Computed values

NaGaSi7P2 (P2_1/m), temperature: 300 by r2SCAN meta-GGA → κL along c at 300 K (r2SCAN-BTE) 2.39 W/m·K
Nb3Sb3O13 (Cm) by HSE06 hybrid DFT (remark: without LO-TO splitting) → highest phonon wavenumber at q = 0 (without LO–TO splitting) 928 cm^-1
intermetallic Ta3Mo4Re2Fe(113) surface (P4/mmm) by r2SCAN meta-GGA → surface energy γ 3.33 J/m2
cadmium zinc oxide (CdZn2O3) (Imm2), (132) face by r2SCAN meta-GGA → surface energy γ 1.04 J/m2
gold sulfide (AuS) (P2_1/c) by r2SCAN+rVV10 → mean atomic volume 20.3 Å³ per atom
molybdenum boride (Mo2B) (I4/m) by r2SCAN meta-GGA → r2SCAN resistivity of a square wire of width 8 nm at 300 K 35.9 μΩ·cm
BiInO3 (Pna21) by r2SCANh (remark: without LO-TO splitting) → highest phonon wavenumber at q = 0 (without LO–TO splitting) 612 cm^-1
BN (P-6m2) by r2SCAN meta-GGA → maximum electromechanical coupling coefficient k_t² 0.3 %, maximum longitudinal piezoelectric strain coefficient 0.5 pC/N, e33,max 0.35 C/m², largest transverse piezoelectric stress coefficient e31,f of a film clamped in plane 0.43 C/m², highest longitudinal piezoelectric g constant 9.4 mV m/N, maximum piezoelectric energy-harvesting FOM (e31,f)²/(ε_0ε_r) 3.4 GPa
titanium tin oxide (Ti3SnO8) (Immm) by B3LYP → heat of formation -2.89 eV per atom
palladium chromium fluoride (PdCrF5) (C2/c) by harmonic phonons (r2SCAN+U, with PBEsol+U's Born charges) → r2SCAN+U frequency of the lowest zone-center optical mode (imaginary reported as negative) -28 cm^-1, max. phonon frequency at q = 0 (r2SCAN+U, without NAC) 594 cm^-1, lowest phonon frequency at cell-doubling wave vectors (r2SCAN+U, negative if imaginary) 15 cm^-1, largest imaginary phonon frequency (r2SCAN+U, reported as negative, 0 if none) -28 cm^-1, highest r2SCAN+U phonon frequency 652 cm^-1
lanthanum scandium telluride (LaSc3Te6) (C2/m), temperature: 900, bands: hse06, carriers: electrons, doping: 19 by strained cells' stresses (r2SCAN) → longitudinal modulus used as AMSET input 64 GPa
CaNb4O8 (Cm) by r2SCAN meta-GGA → intermediate-to-maximum principal plasma frequency ratio 0.94, α_sol (flat surface) 72 %, light transmittance τv of a layer of thickness 10 nm under daylight illumination 66 %, −ε′/ε″ (633 nm) 0.00, optical reflectivity at a wavelength of 633 nm 21 %, reflectivity difference ΔR between polarisations at λ = 633 nm 1 points
Mg4VO5 (R-3m) by r2SCAN+U → heat of formation -2.86 eV per atom
Rb2Y2Al2OS6 (P-31m) by HSE06 hybrid DFT → theoretical minimum direct energy gap 3.51 eV
Ru2FeSi (Fm-3m) by r2SCAN meta-GGA → mean atomic volume 12.7 Å³ per atom
Ge4SiS6 (Cc) by HSE06 hybrid DFT → theoretical minimum direct energy gap 2.33 eV
DyBO3 (R-3c) by HSE06 hybrid DFT (remark: 4f levels left out) → theoretical minimum direct energy gap 7.09 eV
ScTe2 (P-3m1) by r2SCAN meta-GGA → heat of formation -1.04 eV per atom
CuNi4O5 (Cmcm) by r2SCAN+U → G-modulus 71 GPa, Young's modulus E 190 GPa
intermetallic MnNiAl2 (Pmma) by r2SCAN meta-GGA → G-modulus 67 GPa, Young's modulus E 168 GPa
barium lead titanium oxide (BaPbTi2O6) (I4mm) by HSE06 hybrid DFT → theoretical energy gap 3.24 eV
Sc2B2O (R-3m) by r2SCAN meta-GGA → mass density 4.07 g/cm³, energy above the lowest-energy combination of other phases -46 meV atom⁻¹, energy of cohesion 6.53 eV per atom, total density of states (TDOS) at EF 0.25 per eV per atom
Sc8N7 (Fm-3m), wavelength: 555, thickness: 200 by GGA-PBEsol → minimum principal-axis plasma energy ħω_p,min 2.92 eV, intermediate-to-maximum principal plasma frequency ratio 1, optical reflectivity at a wavelength of 555 nm 31 %, −ε′/ε″ (555 nm) 0.00, CIELAB lightness 62, red–green coordinate a* -1
Cu(CO)(BF4) (R3m) by r2SCAN meta-GGA → G-modulus 4 GPa, Young's modulus E 11 GPa
Y2MnO5 (C2/m), (112) surface by r2SCAN meta-GGA → surface energy γ 1.34 J/m2
3R-LaCuO2(01-12) surface by r2SCAN+U → IP 4.56 eV
MnPd2F6 (C2/m) by r2SCAN+U → G-modulus 19.1 GPa, Young's modulus E 49.8 GPa
sodium gallium oxide (NaGaO2) (Pna2_1) by r2SCAN meta-GGA → mass density 3.95 g/cm³, energy above the lowest-energy combination of other phases -115 meV atom⁻¹, energy of cohesion 4.44 eV per atom; vs experiment: density = 3.91 g/cm³ (β-NaFeO2 type)
LiAg2SbS4 (I-42m) by HSE06 hybrid DFT → theoretical minimum direct energy gap 1.60 eV
mercury beryllium telluride (Hg3Be4Te7) (C2), carriers: both by HSE06 hybrid DFT → minimum vertical separation between the two lowest conduction bands near the CBM (HSE06) 0.43 eV, smallest HSE06 direct gap between the first and second conduction bands near the band edge (up to 5 eV) 0.43 eV, smallest eigenvalue of the HSE06 hole effective mass tensor 0.33 m₀, HSE06 hole effective mass along the heaviest direction 0.61 m₀, hole density-of-states effective mass (HSE06) 0.44 m₀, assured hole DOS mass mdh calculated with the HSE06 hybrid functional 0.44 m₀
CaMgScN2 (P3m1) by r2SCAN meta-GGA → bulk modulus 71 GPa
ordered TaSb0.5As0.5 (P-6m2) by r2SCAN+rVV10 → heat of formation -0.31 eV per atom